Formula  Space group  Case  Method  Result
Sc2IrCu  P4/mmm  -  WC  density of states N(E) averaged over approximately EF ± 0.4 eV 0.619 states/eV per atom
CaRhNiSi2  I-4m2  (100) surface, 5.9 Å film  LDA  density of states N(E) averaged over approximately EF ± 0.2 eV 0.526 states/eV per atom